Calculated properties

Crystal  Symmetry  Case  Method  Remark  Result
SiO2(101) (α-cristobalite, single SiOH: 4.9 nm⁻²)  -  C atom (in C6H16O4V; bonded to H, O and 2 C; one of 2 alike) of the adsorbed product of the step O-VO(OiPr)2* + H2O → O-V(OH)2(OiPr)2* (earlier: VO(OiPr)3 binds at O-H and loses OiPr as iPrOH), coverage 0.61 per nm²  HSE06 ΔSCF on r2SCAN+rVV10 geometries  its lab check passed, but had no case like this; the product may have lower forms  EB(C 1s) (adsorbate-free surface E_vac = 0, calibrated to one experimental line) 292.11 eV
gas-phase abstraction (η6-ethylbenzene)(η4-1,3-butadiene)ruthenium + O → Ru(cyclo[C(CHCH3)CHCHCHCHCH])(CH2CHCHCH2) + OH  -  PhEt: ethylbenzene  PW6B95-D3(BJ)//ωB97X-D3(BJ) (ωB97X-V for some structures)  the same calculation in ωB97M-V missed its lab check on activation energies; the saddle lies below the separated products  TS enthalpy relative to isolated reactants (triplet surface, T = 298 K) -126.9 kJ/mol
Pt (platinum)  Fm-3m  substitutional V on the Pt site at the maximum of the generalized stacking fault energy (GSFE) curve for 1/6[11-2] slip on the (111) plane  r2SCAN  -  Bader charge of V at the site nearest the fault plane 1.48 e; distance between vanadium and its closest atom, for V on the site nearest the fault plane 2.707 Å; net atomic charge of V from Bader analysis, far from the fault 1.48 e; V nearest-neighbour distance far from the fault plane 2.718 Å; relaxation volume far from the fault -2.4 Å^3
Y- and Nb-codoped o-HfO2 (Pca2₁), Y at 6.25% and Nb at 6.25% of the cation sublattice  -  (001) film at +2% biaxial strain, one quasi-random Hf28Y2Nb2O64 cell, uniform polarization reversal with oxygen crossing the cation planes, through Pbcm  LDA  not checked against measurements  barrier height for polarization switching 152.2 meV per formula unit; relative energy of the reversed state (initial state = 0, dopants not redistributed) 0.8 meV per formula unit; spontaneous polarisation along c, taken as half the switched charge 68.8 μC/cm²
monoclinic hafnium(IV) oxide  -  C–S complex (C_O–S_O), charge +2, on the O site with 3 Hf at 2.04 to 2.14 Å, atom: S with 1 C at 1.84 Å and 6 Hf at 2.41 to 3.35 Å, part of the defect  r2SCAN ΔSCF  such values missed their lab check, which had only other elements  S 2p core-level binding energy shift relative to substitutional S on the O site in charge state 0 1.76 eV; S 2p initial-state CLS vs. S_O (q = 0) 1.86 eV; final-state relaxation contribution to the S 2p BE shift (reference: S on the O sublattice at charge 0) -0.10 eV
α-Al2O3(0001) hydroxylated to 15.3 bridge-bonded OH per nm²  -  ordered monolayer of the aminosilane C10H16F9NSi (O-H* + R-SiMe2(NMe2) → O-SiMe2R* + HNMe2, R = 1H,1H,2H,2H-perfluorohexyl)  optB88-vdW on rev-vdW-DF2 geometries  not checked against measurements; a small difference, which magnifies errors  reaction energy per additional molecule as coverage goes from 2.04 to 2.56 nm⁻² (negative if favourable) -1.0 eV; reaction energy per additional molecule as coverage goes from 2.56 to 3.41 nm⁻² (negative if favourable) 4.0 eV
NbN (niobium(III) nitride)  P-6m2  vacancy-mediated migration of Au, on Nb's site, paired with a vacancy of Nb  PBEsol on r2SCAN geometries  not checked against measurements  vacancy–solute binding energy, positive for attraction 0.33 eV
gas-phase protolysis Ti(CH3)2Cp2 + N2H4 → Ti(NH2NH)(CH3)Cp2 + CH4  -  -  PW6B95-D3(BJ)//ωB97X-D3(BJ)  the same calculation in ωB97M-V missed its lab check on transition metals' reaction enthalpies  ΔH_rxn at 298 K -110.5 kJ/mol